Simulation summary

Compound, Case, Theory, Remark, Oxygen-17 quadrupolar coupling C_Q [MHz]
low-density a-InGaZnO4 (ρ = 5.24 g/cm³), "O atom (bonded to 1 In, 1 Ga and 1 Zn at 1.92 to 2.17 Å), defect-free quenched configuration #2", HSE06 on r²SCAN geometries, such values missed their lab check; a learned potential made the glass, 3.89